First-principles data

Rb2InGaBr6 (space group Fm-3m); r2SCAN+rVV10; average atomic basin volume of rubidium from Bader analysis 32.6 Å^3; average atomic basin volume of indium from Bader analysis 15.3 Å^3; average atomic basin volume of gallium from Bader analysis 18.8 Å^3; average atomic basin volume of bromine from Bader analysis 40.0 Å^3